DFT results

According to r²SCAN, Be2ZnCd2SSe4 (space group Cm) has an electron effective mass of 0.19 m_e.
At the PBEsol level, the (110) surface of Zr8Sn (space group I4/mmm) (6.8 Å film) shows a work function of 4.0 eV.
At the HSE06 level, trigonal Ag$_5$Au$_3$PdSn$_3$ (space group #156) shows a density of states within about 0.4 eV of the Fermi level of 0.291 states/eV per atom.
At the PBEsol level, the $\mathrm{Ge_{Rh}}^{×}$ defect in tetragonal Ba$_2$Ge$_2$RhRu (space group #115) (24-atom cell) shows a density of states within about 0.4 eV of the Fermi level of 0.688 states/eV per atom.
According to r²SCAN, the $\mathrm{Te_{Ga}}^{×}$ defect in trigonal GaIn$_2$Te$_3$ (space group #164) (24-atom cell) has a mean outward shift of the defect site's first shell of neighbours of 0.100 Å and a largest shift of a host atom of 0.102 Å.
According to r²SCAN, rhombohedral MgO$_3$Zr(10$\bar{1}$1) surface (space group #148) (8.8 Å film) has an ionization potential of 6.6 eV.
According to MACE-MPA-0 (machine-learned potential), monoclinic Ge$_3$O$_4$SiSr$_{12}$ (space group #6) has a volume of 26 Å³/atom.
At the LDA level, orthorhombic Ag$_3$InMg$_2$(0 1 0) surface (space group #65) (13.9 Å film) shows a work function of 4.2 eV.
According to HSE06, a slab cut parallel to the (11$\bar{2}$0) plane of In$_4$NP$_3$ (about 10 Å thick) has a calculated band gap of 1.3 eV.
At the PBEsol level, cubic Ca$_2$O$_6$ScTa (space group #225) shows a hole mass (harmonic mean over directions) of 1.251 m_e and a highest zone-centre vibration of the computed cell of 908.6 cm⁻¹.
At the rev-vdW-DF2 level, trigonal Cl$_2$O$_6$P$_2$Te (space group #147) (remark: doubtful: two programs disagree under rev-vdW-DF2) shows a hole mass (harmonic mean over directions) of 3.973 m_e.
At the r²SCAN level, the $\mathrm{Pb_{In}}$ defect (site 2 of 2) in monoclinic In$_3$Sc$_2$Te$_6$Y (space group #12) (1 in 9) shows a lattice constant a of 7.476 Å, a lattice constant b of 12.88 Å, a lattice constant c of 8.258 Å, a mean distance from the doped site to its 6 nearest neighbours of 3.295 Å and a change in volume per atom of -0.641 %.
At the HSE06 level, Ga substituting for Ge (site 4 of 4) in Ge4SSe3 (space group P21) (1 in 16) shows a calculated gap between filled and empty levels of 0.000 eV.
According to HSE06, the $\mathrm{Ag_{Cu}}^{×}$ defect (next to 2 Ag, 6 Cu and 4 Pd) in tetragonal AgCu$_5$Pd$_2$ (space group #139) (32-atom cell, from the pure elements) (remark: doubtful: it includes the strain energy of another functional's geometry) has a formation energy of 0.5 eV.
At the WC level, rhombohedral FGeSr(11$\bar{2}$0) surface (space group #166) (8.1 Å film) shows an ionization potential of 2.9 eV.
According to LDA, rhombohedral C$_2$NTa$_4$(11$\bar{2}$0) surface (space group #166) (7.8 Å film) has a density of states within about 0.2 eV of the Fermi level of 0.587 states/eV per atom.
According to SCAN+rVV10, rhombohedral AsSn$_2$Te(11$\bar{2}$0) surface (space group #160) (6.1 Å film) has a work function of 4.8 eV.
According to HSE06, PtNiCuAl3 (space group P3m1) has a density of states within about 0.4 eV of the Fermi level of 0.211 states/eV per atom.
At the HSE06 level, the $\mathrm{Ba_{K}}$ defect in tetragonal Cl$_6$K$_2$LiSc (space group #87) (1 in 10) (remark: doubtful: the run may have ended in a false, metastable or unconverged electronic or spin state) shows a substitution energy of -0.2 eV.
According to HSE06, CuBiTe3 (space group Cmc21) has a calculated band gap of 0.7 eV.
At the PBEsol level, O substituting for N in Zr4N (space group Pm-3m) (1 in 8) shows a substitution energy of -2.1 eV.
According to r²SCAN, tetragonal La$_4$Sn$_3$Y(1 0 1) surface (space group #140) (13.9 Å film) has a mean distance to the nearest neighbour of 3.221 Å, a distance between the film's outermost nuclei of 12.53 Å and a shortest distance between two atoms of 3.041 Å.
At the vdW-DF3-opt2 level, orthorhombic Ga$_5$Ge(1 0 0) surface (space group #65) (11.7 Å film) (remark: doubtful: it includes the strain energy of another functional's geometry) shows a surface energy of 0.5 J/m2.
At the BEEF-vdW level, the $\mathrm{Vac_{Sc}}^{×}$ defect in tetragonal NbScSi (space group #129) (24-atom cell, from the pure elements) (remark: doubtful: it includes the strain energy of another functional's geometry) shows a formation energy of 3.4 eV.
According to r2SCAN+D4, a neutral Ga vacancy (next to 4 As) in Ga4As3Sb (space group Pmm2) (32-atom cell) (remark: doubtful: the moment doesn't fit the electron count, so bands are partly filled on this k-mesh) has a net spin moment of the cell of 1.652 μB and a largest spin moment on one atom of 0.238 μB.
According to B1WC, the $\mathrm{Zn_{Hg}}$ defect (site 2 of 2) in trigonal CdHgTe$_2$ (space group #156) (1 in 8) has a calculated widest gap near the Fermi level of 0.714 eV and a calculated gap between filled and empty levels of 0.714 eV.
At the WC level, the $\mathrm{N_{C}}$ defect in orthorhombic CGeSiSn (space group #24) (1 in 8) (remark: doubtful: it includes the strain energy of another functional's geometry) shows a substitution energy of -1.2 eV.
At the PBEsol level, the $\mathrm{Vac_{Ti}}^{×}$ defect (site 1 of 2) in monoclinic Si$_4$Ta$_3$Ti$_3$ (space group #5) (30-atom cell) (remark: doubtful: it relaxed to a cell whose proportions differ from the given one's by over 8%) shows a density of states within about 0.4 eV of the Fermi level of 0.479 states/eV per atom.
According to PBEsol, a slab cut parallel to the (010) plane of AlGaN$_2$ (about 8 Å thick, with B for the outermost Ga) has an electron affinity of 4.0 eV.
According to PET-OMat-S (machine-learned potential), the (110) surface of Ni3CuAl2 (space group P4/mmm) (4.1 Å film) has a surface energy of 1.6 J/m2.
According to PBEsol, the $\mathrm{Pb_{Al}}$ defect (site 2 of 3) in orthorhombic AgAl$_4$Au$_3$La$_2$ (space group #21) (1 in 12) has a substitution energy of 1.1 eV.
At the r²SCAN level, the (010) surface of Sr3Mg2Au3Sn (space group Amm2) (20.2 Å film) shows a density of states within about 0.2 eV of the Fermi level of 0.580 states/eV per atom.